Calculated properties

Pt(CH3)2(CO)2 + HBr → Pt(CH3)Br(CO)2 + CH4 (gas-phase protonolysis) / CCSD(T)//ωB97X-D3(BJ) (remark: the same calculation in ωB97M-V missed its lab check on activation energies; its basis overbinds saddles with such heavy atoms, so the barrier is probably too low) / Δ‡H at 298 K (singlet PES, referenced to separated reactants) 68.6 kJ/mol
the gas-phase abstraction Hf(N(CH3)2)3Cp + H → Hf(CH3NCH2)(N(CH3)2)2Cp + H2 / PW6B95-D3(BJ)//ωB97X-D3(BJ) (remark: the same calculation in ωB97M-V missed its lab check on activation energies) / activation enthalpy ΔH‡ at 298 K for the doublet pathway from isolated reactants -5.5 kJ/mol
the gas-phase silylation RuCl4 + SiH2Cl2 → Ru(SiHCl2)Cl3 + HCl / PBE0-D3(BJ)//ωB97X-D3(BJ) (remark: not checked against measurements; a ground state's spin is unsure; part of the path wasn't followed, so the barrier may be higher) / Δ‡H at 298 K (singlet PES, referenced to separated reactants) 69.3 kJ/mol
the gas-phase protolysis Si(OCH3)4 + HI → SiI(OCH3)3 + CH3OH / PW6B95-D3(BJ)//ωB97X-D3(BJ) (remark: the same calculation in ωB97M-V missed its lab check on activation energies) / Δ‡H at 298 K (singlet PES, referenced to separated reactants) 70.4 kJ/mol
the gas-phase protolysis Ru(CH3)Cp(CO)2 + HCl → Ru(CH3)Cl(CO)2 + CpH / ωB97M-V//ωB97X-D3(BJ) (ωB97X-V for some structures) (remark: this method missed its lab check on activation energies; part of the path wasn't followed, so the barrier may be higher) / Δ‡H at 298 K (singlet PES, referenced to separated reactants) 130.0 kJ/mol
the gas-phase protolysis MoHCp(CO)3 + N2H4 → Mo(NH2NH)Cp(CO)3 + H2 / PW6B95-D3(BJ)//ωB97X-D3(BJ) (remark: the same calculation in ωB97M-V missed its lab check on activation energies; part of the path wasn't followed, so the barrier may be higher) / Δ‡H at 298 K (singlet PES, referenced to separated reactants) 235.4 kJ/mol
the gas-phase ligand exchange MoH2(EtCp)2 + AlH3 → MoH3(EtCp) + AlH2(EtCp) / PW6B95-D3(BJ)//ωB97X-D3(BJ) (remark: not checked against measurements; the saddle lies below the separated products) / 298 K activation enthalpy for the triplet channel measured from the separated-reactant asymptote 91.4 kJ/mol
the gas-phase protolysis Ta(CH3O)2(NH2)3 + NH3 → Ta(CH3O)(NH2)4 + CH3OH / ωB97M-V//ωB97X-D3(BJ) (remark: this method missed its lab check on activation energies; the saddle lies below the separated products) / Δ‡H at 298 K (singlet PES, referenced to separated reactants) 43.7 kJ/mol
bimolecular gas-phase insertion step SiHCl + SiH2I2 → SiH2ClSiHI2 / CCSD(T)//ωB97X-D3(BJ) (remark: the same calculation in ωB97M-V missed its lab check on activation energies; its basis overbinds saddles with such heavy atoms, so the barrier is probably too low) / Δ‡H at 298 K (singlet PES, referenced to separated reactants) -1.8 kJ/mol
gas-phase protolytic ligand exchange between ZrCl4 and HN(CH3)2 forming Zr(N(CH3)2)Cl3 and HCl / PW6B95-D3(BJ)//ωB97X-D3(BJ) (remark: the same calculation in ωB97M-V missed its lab check on activation energies; the saddle lies below the separated products) / Δ‡H at 298 K (singlet PES, referenced to separated reactants) 55.7 kJ/mol
the gas-phase silylation BBr3 + SiH2Cl2 → BBr2SiHCl2 + HBr / CCSD(T)//ωB97X-D3(BJ) (remark: not checked against measurements; its basis overbinds saddles with such heavy atoms, so the barrier is probably too low) / Δ‡H at 298 K (singlet PES, referenced to separated reactants) 152.0 kJ/mol
SiF(OCH3)3 + HF → SiF2(OCH3)2 + CH3OH (gas-phase protonolysis) / PBE0-D3(BJ)//ωB97X-D3(BJ) (remark: the same calculation in ωB97M-V missed its lab check on activation energies) / Δ‡H at 298 K (singlet PES, referenced to separated reactants) 45.5 kJ/mol
gas-phase ligand-exchange reaction SiH2ClCH3 + SiH4 → SiH3Cl + SiH3CH3 / ωB97M-V//ωB97X-D3(BJ) (remark: not checked against measurements) / Δ‡H at 298 K (singlet PES, referenced to separated reactants) 267.2 kJ/mol
reaction of Si(CH3)3(N(CH3)2) with HBr in the gas phase to give SiBr(CH3)2(N(CH3)2) and CH4 / r2SCAN-D4//ωB97X-D3(BJ) (remark: the same calculation in ωB97M-V missed its lab check on activation energies) / Δ‡H at 298 K (singlet PES, referenced to separated reactants) 92.2 kJ/mol
SiH3N(CH3)2 + CF3 → SiH2N(CH3)2 + CHF3 (abstraction, gas phase) / CCSD(T)//ωB97X-D3(BJ) (remark: the same calculation in ωB97M-V missed its lab check on activation energies) / activation enthalpy ΔH‡ at 298 K for the doublet pathway from isolated reactants 17.0 kJ/mol
gas-phase proton-transfer ligand exchange between MoOCl4 and CH3C(O)OH forming MoO(CH3C(O)O)Cl3 + HCl / r2SCAN-D4//ωB97X-D3(BJ) (remark: the same calculation in ωB97M-V missed its lab check on activation energies; the saddle lies below the separated products) / Δ‡H at 298 K (singlet PES, referenced to separated reactants) -15.1 kJ/mol
gas-phase reaction CF2C(OH)CHC(CF3)OH → CF2CCHC(CF3)O + H2O / r2SCAN-D4//PBE0-D3(BJ) (remark: the same calculation in ωB97M-V missed its lab check on main-group barriers) / activation enthalpy of an individual reaction step at 298 K 165.0 kJ/mol
Pt(CH3)(OH)(CO)2 + H2O → Pt(OH)2(CO)2 + CH4 (gas-phase protonolysis) / CCSD(T)//ωB97X-D3(BJ) (remark: the same calculation in ωB97M-V missed its lab check on activation energies; its basis overbinds saddles with such heavy atoms, so the barrier is probably too low) / Δ‡H at 298 K (singlet PES, referenced to separated reactants) 212.5 kJ/mol
gas-phase protolytic ligand exchange between TaBr5 and (CH3)3CNH2 forming Ta((CH3)3CNH)Br4 and HBr / r2SCAN-D4//ωB97X-D3(BJ) (remark: the same calculation in ωB97M-V missed its lab check on activation energies) / Δ‡H at 298 K (singlet PES, referenced to separated reactants) 30.8 kJ/mol
TiCl3I + HI → TiCl2I2 + HCl (gas-phase protonolysis) / r2SCAN-D4//ωB97X-D3(BJ) (remark: the same calculation in ωB97M-V missed its lab check on activation energies) / Δ‡H at 298 K (singlet PES, referenced to separated reactants) 49.1 kJ/mol
the gas-phase abstraction Si(CH3)3(N(CH3)2) + O → Si(CH2)(CH3)2(N(CH3)2) + OH / PW6B95-D3(BJ)//ωB97X-D3(BJ) (remark: the same calculation in ωB97M-V missed its lab check on activation energies) / 298 K activation enthalpy for the triplet channel measured from the separated-reactant asymptote 1.0 kJ/mol
gas-phase oxidative addition Ir(EtCp)(CO) + NH3 → IrH(EtCp)(NH2)(CO) / PW6B95-D3(BJ)//ωB97X-D3(BJ) (remark: the same calculation in ωB97M-V missed its lab check on activation energies; strong spin-orbit coupling is left out) / Δ‡H at 298 K (singlet PES, referenced to separated reactants) -39.9 kJ/mol
gas-phase silylation Pt(MeCp)(CH3)3 + Si2Cl6 → Pt(SiCl3)(MeCp)(CH3)2 + SiCl3CH3 / PBE0-D3(BJ)//ωB97X-D3(BJ) (remark: not checked against measurements; part of the path wasn't followed, so the barrier may be higher; a far lower saddle may exist) / Δ‡H at 298 K (singlet PES, referenced to separated reactants) 193.8 kJ/mol
gas-phase reaction Hf(MeCp)2(CH3)2 + cyclo[CH2SiH2CH2SiH2] → Hf(CH2SiH2CH2SiH2(cyclo[CHCHCHCHC(CH3)]))(MeCp)(CH3)2, second reactant: a molecular model of a carbosilane ring of two Si; surface modeled: a low-k organosilicate / PW6B95-D3(BJ)//ωB97X-D3(BJ) (remark: not checked against measurements; another of the model's groups binds in the highest saddle, which may lie too low; part of the path wasn't followed, so the barrier may be higher) / Δ‡H at 298 K (singlet PES, referenced to separated reactants) 194.2 kJ/mol
gas-phase ligand-exchange reaction Ti(CH3)Cl3 + SiH2I2 → Ti(CH3)Cl2I + SiH2ClI / r2SCAN-D4//ωB97X-D3(BJ) (remark: not checked against measurements) / Δ‡H at 298 K (singlet PES, referenced to separated reactants) 91.5 kJ/mol
gas-phase protolysis Hf(N(CH3)2)4 + N2H4 → Hf(N(CH3)2)3(NH2NH) + HN(CH3)2 / ωB97M-V//ωB97X-D3(BJ) (remark: this method missed its lab check on activation energies) / Δ‡H at 298 K (singlet PES, referenced to separated reactants) -26.0 kJ/mol
the gas-phase protolysis Ru(NH2)Cl3 + NH3 → Ru(NH2)2Cl2 + HCl / ωB97M-V//ωB97X-D3(BJ) (remark: this method missed its lab check on activation energies; the saddle lies below the separated products) / Δ‡H at 298 K (singlet PES, referenced to separated reactants) 1.6 kJ/mol
MoCl2F4 + HCl → MoCl3F3 + HF (gas-phase protonolysis) / r2SCAN-D4//ωB97X-D3(BJ) (remark: the same calculation in ωB97M-V missed its lab check on activation energies) / Δ‡H at 298 K (singlet PES, referenced to separated reactants) 73.8 kJ/mol
abstraction Sn(CH3)4(g) + Cl(g) → Sn(CH2)(CH3)3(g) + HCl(g) / PW6B95-D3(BJ)//ωB97X-D3(BJ) (remark: the same calculation in ωB97M-V missed its lab check on activation energies; the saddle lies below the separated products) / activation enthalpy ΔH‡ at 298 K for the doublet pathway from isolated reactants -25.8 kJ/mol
gas-phase ligand-exchange reaction RhCl3 + SiH(CH3)3 → RhHCl2 + SiCl(CH3)3 / PBE0-D3(BJ)//ωB97X-D3(BJ) (remark: not checked against measurements; a ground state's spin is unsure) / Δ‡H at 298 K (singlet PES, referenced to separated reactants) -137.0 kJ/mol
gas-phase protolysis Pt(CH3)(cod)Cl + HCl → Pt(cod)Cl2 + CH4, cod: 1,5-cyclooctadiene / PBE0-D3(BJ)//ωB97X-D3(BJ) (remark: the same calculation in ωB97M-V missed its lab check on activation energies) / Δ‡H at 298 K (singlet PES, referenced to separated reactants) 69.2 kJ/mol
the gas-phase addition MoO2Cl2 + GeH4 → Mo(GeH3O)(OH)Cl2 / r2SCAN-D4//ωB97X-D3(BJ) (remark: not checked against measurements) / Δ‡H at 298 K (singlet PES, referenced to separated reactants) 149.9 kJ/mol